First-principles data

| Compound | Space group | System | Theory | Remark | Result |
|---|---|---|---|---|---|
| gaseous MoO2Cl(OiPr) | - | name: chloro(isopropoxo)dioxomolybdenum | ωB97M-V//ωB97X-D3(BJ) | - | Mo 4d character of the added electron's orbital in the geometry-optimised anion 61 %; O 2p character of the added electron's orbital in the geometry-optimised anion 22 %; Cl 3p character of the added electron's orbital in the geometry-optimised anion 8 %; contribution from outside the free atoms' occupied shells to the extra electron's orbital in the optimised anion 5 %; excess-electron orbital RMS radius (optimised anion) 1.6 Å |
| wurtzite Al0.67Sc0.33N with 8.33% Lu on the cation sublattice | - | fully relaxed Al28Sc16Lu4N48 supercell, one special quasi-random structure | r2SCAN+rVV10 | - | CN_eff(Al) 4.0; average bond length of Al 1.914 Å; CN_eff(Sc) 4.0; average bond length of Sc 2.084 Å; CN_eff(Lu) 4.1; average bond length of Lu 2.160 Å |
| Cl atom loss from gas-phase HfCl2(OH)⁻ to give HfCl(OH)⁻ | - | - | ωB97M-V//ωB97X-D3(BJ) | not checked against measurements | 0 K dissociation energy 5.39 eV |
| amorphous In-Ga oxide (In:Ga = 2:1) | - | O vacancy (charge +1; the missing O was bonded to 4 In; nearest metals In at 2.1 Å, In at 2.2 Å, In at 2.4 Å, In at 2.5 Å and Ga at 3.4 Å) | r2SCAN meta-GGA | not checked against measurements; a learned potential made the glass; it may ionize in a larger cell; this form is never the stable one in HSE06 | second-moment width √M2 of the full In, Ga and H ESR hyperfine envelope 179.1 mT; root-mean-square width of the entire electron spin resonance spectrum arising from indium, gallium and hydrogen hyperfine interactions (neglecting the nucleus that broadens it most) 95.0 mT; unpaired-spin participation ratio relative to the cell size (about 180 atoms) 0.133 |
| freestanding (010)-oriented HfO2 thin film 6 cation layers thick, cut from the ferroelectric orthorhombic Pca2_1 phase | - | bulk P along [001], NH3 surface density of 1 per 26 Å² on each of the two faces | r2SCAN+rVV10 | not checked against measurements; sensitive to the arrangement of H; the k-mesh can miss a band edge | ionisation potential averaged over the two faces 5.31 eV; mean electron affinity of the two faces 1.05 eV; calculated energy band gap (counting any surface states) 4.26 eV |
| gaseous (SiMe2O)3 | - | name: hexamethylcyclotrisiloxane | ωB97X-D3(BJ) | - | Hirshfeld (stockholder) charge of each CH3 group -0.08 e; net charge on each Si atom from Hirshfeld population analysis 0.51 e; net charge on each O atom from Hirshfeld population analysis -0.36 e |
| MeSO3H adsorbed on hydroxylated monoclinic ZrO2(-111), with 4.5 bridging OH per nm² | - | 0.75 intact molecules per nm² | r2SCAN+rVV10 | not checked against measurements; at best metastable, as a reacted form is lower in r2SCAN+rVV10; a bond of the surface opens | ΔE_ads (negative means binding) -1.30 eV |
| alpha-quartz SiO2 | P3221 | Cu on Si's site, charge +1, spin 2, about C2 symmetry, nucleus: O with 2 Si at 1.61 to 1.62 Å, 4.01 Å from the atom with the most spin, mean of 2 alike | r2SCAN on HSE06 geometries | a lower, rearranged state exists | ¹⁷O quadrupole coupling constant -4.87 MHz; Voronoi spin population of the atom 0.043 electrons |
| gaseous In(CH2Ph)Cl2 | - | name: (benzyl)dichloroindium | ωB97M-V//ωB97X-D3(BJ) | - | ΔE_relax (cation, neutral geometry → cation geometry) -0.44 eV; E(anion, optimized) − E(anion, neutral geometry) -1.37 eV |
| gaseous SiI3OCH(CH2N(CH3)2)(CH3) | - | - | PBE0-D3(BJ) | - | R(Si-I) 2.44 Å |
| tetragonal (P42/nmc) Hf0.5Zr0.5O2 with Ce on 6.25% of the cation sites | - | clamped to the polar phase's (111) plane at +1% biaxial strain, in its own lowest orientation, one quasi-random Hf15Zr15Ce2O64 cell | r2SCAN+rVV10 | this method missed its lab check; functionals disagree widely | average clamped static dielectric constant 79.7; clamped static out-of-plane κ for a fourfold axis about 55° to the film normal 43.8; smallest principal component of the clamped static dielectric tensor 18.8; intermediate principal low-frequency dielectric constant at constant strain, ionic plus electronic 61.4; highest principal component of the static clamped-strain permittivity 158.7 |
| gaseous WO2(OiPr)2 | - | name: diisopropoxodioxotungsten | binary-encounter-Bethe (BEB) theory on Hartree-Fock orbitals with an ωB97M-V threshold | not checked against measurements; Hartree-Fock's electronic state may differ from DFT's | total electron-impact ionization cross section Q_ion(100 eV) 23.9 Å²; total electron-impact ionization cross section Q_ion(200 eV) 19.9 Å²; total electron-impact ionization cross section Q_ion(500 eV) 12.1 Å²; total electron-impact ionization cross section Q_ion(1000 eV) 7.46 Å² |
| gas-phase dissociative electron attachment e⁻ + CH2C≡CH → CH2C⁻ + CH | - | parent molecule: propargyl radical | r2SCAN-D4//ωB97X-D3(BJ) | not checked against measurements | reaction threshold energy from thermochemistry at 0 K 6.48 eV |
| α-Al2O3 | - | Zr on the Al site (ZrAl), lowest-energy configuration for each charge state | r2SCAN meta-GGA | not checked against measurements | (+1/0) charge transition level above the VBM 5.41 eV; pressure derivative of the (+1/0) level position above the valence-band maximum 10 meV/GPa; pressure coefficient of the energy separation from the (+1/0) level up to the CBM 40 meV/GPa |
| Si(NH2)3(NHSiF3) + H2O → SiF3(NH2) + Si(OH)(NH2)3 (in water) | - | 1 M undissociated species in pure water, implicit solvent only | LC-ωPBE-D3(BJ)/SMD//B3LYP-D4 | checked against only a few measurements | reaction free energy at 25 °C -35.6 kJ mol⁻¹ |
| oxidative addition reaction MoCl4 + H2O → MoH(OH)Cl4 in the gas phase | - | - | r2SCAN-D4//ωB97X-D3(BJ) | the same calculation in ωB97M-V missed its lab check on activation energies | ΔH‡(298 K) relative to separated reactants on the singlet surface 170.0 kJ mol⁻¹ |